Computed values

Compound; Case; Functional; Remark; Core-level Ti 2p3/2 binding energy (from the vacuum level of the adsorbate-free surface, calibrated to one measured line) [eV]
hydroxylated anatase TiO2(001) slab with 4.7 terminally bound OH per nm² of surface; "surface Ti atom (bonded to 6 O; 1.5 Å below the adsorbate-free surface's top heavy atom) beside intact adsorbed BuPO3H2, coverage = 0.78/nm2"; HSE06 ΔSCF on r2SCAN+rVV10 geometries; "its lab check passed, but had no case like this; the real surface's full reconstruction is left out; its calibration, in a metal, may not carry over; less sure for a transition metal in a compound"; 463.28